DFT results

r²SCAN gives AlCd4 (Immm) an E_form of 0.1 eV per atom.